Cd2 La1 (space group P6/mmm, #191) by r²SCAN => formation energy from the elements -0.42 eV/atom